| formula | system | functional | mean Bader net atomic charge on gadolinium [e] | mean Bader net atomic charge on hafnium [e] | mean Bader net atomic charge on oxygen [e] |
|---|---|---|---|---|---|
| antipolar orthorhombic (Pbca) HfO2 with Gd on 6.25% of the cation sites and compensating vacancies on 1.56% of the O sites | clamped to the polar phase's (001) plane at +1% biaxial strain, in its own lowest orientation, one quasi-random Hf30Gd2O63 cell | r2SCAN+rVV10 | 2.21 | 2.73 | -1.37 |